Calculated properties

Crystal & Case & Method & Ge-S WBO (bond to leaving group) & IAO charge on the central Ge atom [e] & net atomic charge of the leaving S from IAO population analysis [e] \\
\hline
first intermediate in the aqueous oxidation of the Ge-S bond of GeH2(OH)-SGeH3 (a cluster model of GeS2) by H2O2 & 3 further explicit waters, etchant at 1 mol/L, multistep oxidation; at this point: with the bond whole after the oxidant has split & ωB97M-V/SMD//B3LYP-D4 & 0.66 & 0.92 & 0.37 \\